Calculated properties

GGA-PBEsol predicts that randomly placed I atoms on Rh sites in Rh in Fm-3m (5.8 per 100 lattice sites) has a typical I–I nearest-neighbor distance of 3.56 Å, a typical shortest I–Rh distance for each I atom of 2.65 Å and a typical Rh–Rh nearest-neighbor distance of 2.64 Å. rev-vdW-DF2 gives the band of the bend of OH bonded to Si (the higher in wavenumber of 2 such; one mode per cell) at the reacting site after the step O-H* + SiMe3Cl → O-SiMe3* + HCl on a-SiO2 with 4.1 surface OH sites per nm² (1.5 nm² cell) (remark: such values missed their lab check in r2SCAN+rVV10; one small patch, and a learned potential made the glass; the product may have lower forms) a wave number (harmonic) of 1150 cm-1. transition-state theory with Eckart tunneling on PW6B95-D3(BJ)//ωB97X-D3(BJ) predicts that the gas-phase ligand exchange Sc(MeCp)3 + AlCl3 → Sc(MeCp)2Cl + Al(MeCp)Cl2 (remark: not checked against measurements; in ωB97M-V at 300 °C it's limited by collisions, so only an upper bound; overstated, as the saddle lies below the reactants) has a log10 of the high-pressure-limit rate constant (cm³ molecule⁻¹ s⁻¹) at 100 °C of -9.6, a log10 of the high-pressure-limit rate constant (cm³ molecule⁻¹ s⁻¹) at 200 °C of -9.6, a log10 of the high-pressure-limit rate constant (cm³ molecule⁻¹ s⁻¹) at 300 °C of -9.7 and a log10 of the high-pressure-limit rate constant (cm³ molecule⁻¹ s⁻¹) at 400 °C of -10.3. DD-r2SCAN predicts that a vanadium substitutional on silicon in sinoite (disilicon dinitride oxide) (net spin 2 μB at charge -1 and 3 μB at charge -2) (remark: such values missed their lab check) has a reorganization energy in charge state -1, from the optimized geometry of charge state -2 of 1.23 eV, a Huang-Rhys parameter for charge state -1, from the relaxed geometry of charge state -2 of 26, a 1D effective phonon energy ħΩ, charge -1, -1/-2 CCD of 41 meV, a reorganization energy in charge state -2, from the optimized geometry of charge state -1 of 1.14 eV, a Huang-Rhys parameter for charge state -2, from the relaxed geometry of charge state -1 of 25 and a 1D effective phonon energy ħΩ, charge -2, -1/-2 CCD of 39 meV. rev-vdW-DF2 predicts that Co(CO)4* → Co(CO)3* + CO* on the (100) face of CoSi, Co/Si-terminated, with 12.8 H nm⁻² preadsorbed (1.17 nm² cell) (remark: this method missed its lab check on clean surfaces' barriers; the layer rearranges into a higher form than its reference, and a lower one may exist; it may split as it lands; further bonds break past the saddle) has an energy barrier for the surface reaction from the adsorbed initial state of 0.32 eV. DD-PBE0 on HSE06 geometries gives Mo on Al's site in α-Al2O3 in R-3c (charge 0, spin 3/2, about C3 symmetry, nucleus: Al with 6 O at 1.82 to 1.99 Å, 3.27 Å from the atom with the most spin, mean of 3 alike) (remark: the isotropic part lacks core polarization) a ²⁷Al isotropic hyperfine coupling constant of 4.98 MHz and a ²⁷Al anisotropic hyperfine constant b (A∥ = a + 2b) of 0.67 MHz. RPBE//rev-vdW-DF2 predicts that the reaction Cu(C2H5)* → Cu* + C2H5* on Al/Cu-terminated θ-CuAl2(101) (remark: the top lies below the separated reactants or products) has an energy barrier for the surface reaction from the adsorbed initial state of -0.03 eV. r2SCAN+rVV10 on rev-vdW-DF2 geometries predicts that an ordered monolayer of the phosphonic acid C12H27O3P (R-PO(OH)2 → RPO3H* + ½ H2, R = dodecyl) on bare (110) surface of RuAl (3.19 molecules per nm², 2 per cell) (remark: this kind of calculation missed its lab check; r2SCAN+rVV10's magnetism here may be an artefact; such changes were mostly too negative) has a work function change upon coating of -1.41 eV. r2SCAN+rVV10 predicts that monolayer-H-terminated 4H-SiC(000-1), one H per surface C atom, after adsorbing 4.1 HCl per nm² (0.98 nm² cell) (remark: a rebuilt layer, which a real surface needn't reach; from a provisional projection; on the hexagonally stacked one of this polytype's two terraces) has a baseline mean ICOHP per surviving C–Si back bond, prior to modification, surface C that goes on to bond 1 added H of -7.23 eV and an average C-Si back-bond ICOHP after surface modification (unbroken bonds, surface C with 1 added H) of -7.37 eV. r2SCAN-D4/SMD//B3LYP-D4 predicts that the aqueous oxidation of the Si-P bond of SiH2(OH)-PH2 (a cluster model of phosphorus-doped silicon) by H2O2 with F⁻ (3 further explicit waters, etchant at 1 mol/L, its parts already together, multistep oxidation) (remark: this method missed its lab check) has a G(reactant complex) − G(separated reactants) at 25 °C of 5.8 kJ/mol, a ΔG_TS1 referenced to the separate reactants (Si–O bond making and H transfer, T = 25 °C) of 47.9 kJ/mol, a G(adduct intermediate) − G(separated reactants) at 25 °C of 43.6 kJ/mol, a Gibbs energy of the second transition state relative to the separated reactants, P-O forms, Si-P breaks, O-O breaks and 2 H transfers, 25 °C of 33.5 kJ/mol and a free energy of the product complex with respect to the isolated reactants at 25 °C of -408.1 kJ/mol. r2SCAN meta-GGA gives a hydrogen interstitial in hexagonal lanthanum(III) oxide in P-3m1 (charge -1, D3d symmetry, local vibrational mode: the 2nd highest of 3) a proportion of the vibrational mode's kinetic energy localised on the hydrogen of the defect of 0.80, a fractional contribution to the mode's kinetic energy from the largest contributor of 6 oxygen atoms 2.56 Å from the defect's hydrogen of 0.03, a fraction of the mode's kinetic energy on an O atom 2.56 Å from the defect's H (2nd largest fraction among 6 such atoms) of 0.03, a kinetic energy distribution (KED) fraction for the 3rd most contributing of 6 O atoms located 2.56 Å from the defect H of 0.03, an E_kin(atom)/E_kin(mode) for O at 2.56 Å from the defect H (rank 4 of 6 such atoms, largest share first) of 0.03 and an E_kin(atom)/E_kin(mode) for O at 2.56 Å from the defect H (rank 5 of 6 such atoms, largest share first) of 0.03. LDA on r2SCAN+rVV10 geometries gives a short-circuited TiN(111)/Al0.67Sc0.33N(0001)/TiN(111) capacitor with a wurtzite film and Ti-terminated electrodes (8 cation planes thick, ordered alloy with zigzag chains of the rarer cation, rock-salt TiN strained to fit the film, abrupt single-domain model, with 1 N removed and 1 O added for each outermost cation at its top interface, polarized toward the top interface) (remark: the same calculation in HSE06 missed its lab check; the electrode is strained by up to 5.6%; a band edge is near the Fermi level in r2SCAN+rVV10, so carriers may spill into the film) an electron barrier Φ_e at the interface with negative bound polarization charge of 0.31 eV, an electron injection barrier at the electrode to which the polarization points of -0.09 eV, an E_F − E_V at the interface that the polarisation points away from of 2.27 eV and a depth of the valence-band maximum below the electrode Fermi level (P toward the interface) of 2.67 eV. HSE06 on r2SCAN geometries predicts that Cd replacing Al at an edge-type threading dislocation with an a-type Burgers vector in hexagonal aluminium nitride in P63mc (Burgers vector 1/3⟨11-20⟩, line along [0001], glide plane (1-100), core structure: 4 ring, one defect per 10.0 Å of line) (remark: the same calculation in r2SCAN missed its lab check in Si; the clean core has a lower form, which was corrected for) has a defect–dislocation binding energy for q = -1, positive for attraction of 2.21 eV and a defect–dislocation binding energy for q = 0, positive for attraction of 2.66 eV. rev-vdW-DF2 on r2SCAN+rVV10 geometries predicts that an individual B atom on a defect-free, free-standing trigonal prismatic (1H) WS2 monolayer (remark: r2SCAN+rVV10 missed the one such barrier measured; bonds of the sheet break open; only between two bound sites, not for getting free; partly strain, at r2SCAN+rVV10's lattice constant) has an energy barrier from its landing spot through the sheet to the opposite side of 0.41 eV. r2SCAN meta-GGA predicts that interstitial fluorine diffusion in trigonal Ni2Al3 in P-3m1 (remark: not checked against measurements; one hop wasn't confirmed by a DFT saddle, so a barrier may be higher; reaching this path from the most stable site may cost more) has an activation barrier for 3D migration neglecting zero-point vibrational energy of 3.50 eV and a ZPE-corrected migration barrier for 3D diffusion of 3.49 eV. r2SCAN on r2SCAN+rVV10 geometries predicts that a B atom (in BCl2; bonded to 2 Cl, and to O of the surface) of reacted BCl3 (split into BCl2 (on O and Zn) and Cl (on Zn)) on bare wurtzite ZnO(10-10) (coverage 0.75 per nm²) (remark: other products may be lower; less sure, as electrons probably drifted into a level that the hole pulls down) has a final-state partial charge on B from Bader analysis, including the charge of the core hole of 1.14 e and a Bader electrons gained by the adsorbate upon core-hole creation (overestimates the charge transfer) of 0.69.